{"compound": "YCu₄Al₂", "space_group": "I4/mmm, no. 139", "method": "PET-OMat-S (machine-learned potential)", "modulus of rigidity (Hill average) [GPa]": 55.27, "polycrystalline Young's modulus (Hill) [GPa]": 141.2, "C11 [GPa]": 193.4, "C12 [GPa]": 75.85, "C13 [GPa]": 48.13, "C33 [GPa]": 222.1}
{"compound": "CsCuS", "space_group": "Cmcm, no. 63", "method": "PET-OMat-S (machine-learned potential)", "modulus of rigidity (Hill average) [GPa]": 7.11, "polycrystalline Young's modulus (Hill) [GPa]": 18.49, "ν (Hill average)": 0.301, "longitudinal sound speed in the polycrystalline material [km/s]": 2.607, "transverse wave speed cT in a polycrystalline solid [km/s]": 1.392, "ΘD (elastic) [K]": 142.2}
{"compound": "Fe3Ni2", "space_group": "Pmna", "observed": "Fe0.60Ni0.40 (alloy, Fm-3m): shear modulus 72 GPa (paramagnetic-state modulus)", "method": "PET-OMat-S (machine-learned potential)", "modulus of rigidity (Hill average) [GPa]": 59.94, "polycrystalline Young's modulus (Hill) [GPa]": 161.1, "ν (Hill average)": 0.344, "longitudinal sound speed in the polycrystalline material [km/s]": 5.511, "transverse wave speed cT in a polycrystalline solid [km/s]": 2.688, "ΘD (elastic) [K]": 399.4}
{"compound": "Cs2RbCrF6", "space_group": "Fm-3m", "method": "PET-OMat-S (machine-learned potential)", "modulus of rigidity (Hill average) [GPa]": 14.00, "polycrystalline Young's modulus (Hill) [GPa]": 36.55, "C11 [GPa]": 64.23, "C12 [GPa]": 14.90, "C44 [GPa]": 9.40, "highest zone-center phonon frequency of the computed cell [cm^-1]": 499.7}
{"compound": "Hf₂ZrSnS₈", "space_group": "Pm, no. 6", "method": "PET-OMAD-S+D3(BJ) (machine-learned potential)", "modulus of rigidity (Hill average) [GPa]": 29.65, "polycrystalline Young's modulus (Hill) [GPa]": 73.21, "ν (Hill average)": 0.235}
{"compound": "Cu₃SbTeSe₃", "space_group": "Cm, no. 8", "method": "PET-OMAD-S (machine-learned potential)", "modulus of rigidity (Hill average) [GPa]": 17.97, "polycrystalline Young's modulus (Hill) [GPa]": 49.18, "highest zone-center phonon frequency of the computed cell [cm^-1]": 206.0, "energy of mixing ΔE_mix (reference states: Cu₃SbSe₄ and Cu₃SbTe₄, both in space group I-42m) [meV atom⁻¹]": 4.245, "ν (Hill average)": 0.369, "longitudinal sound speed in the polycrystalline material [km/s]": 3.791}
{"compound": "Ba₃Zn₂NiO₆", "space_group": "C2, no. 5", "method": "rigid-ion Morse (force field)", "modulus of rigidity (Hill average) [GPa]": 28.81, "polycrystalline Young's modulus (Hill) [GPa]": 76.74, "highest zone-center phonon frequency of the computed cell [cm^-1]": 712.7, "energy of mixing ΔE_mix (reference states: BaZnO₂ and BaNiO₂, both in space group P3121) [meV atom⁻¹]": -0.025, "ν (Hill average)": 0.332, "longitudinal sound speed in the polycrystalline material [km/s]": 4.506}
{"compound": "Mg2Au3Ag3Hg", "space_group": "Cm", "method": "MACE-MPA-0 (machine-learned potential)", "modulus of rigidity (Hill average) [GPa]": 22.25, "polycrystalline Young's modulus (Hill) [GPa]": 61.18, "highest zone-center phonon frequency of the computed cell [cm^-1]": 205.2, "ν (Hill average)": 0.375, "longitudinal sound speed in the polycrystalline material [km/s]": 3.086, "transverse wave speed cT in a polycrystalline solid [km/s]": 1.382}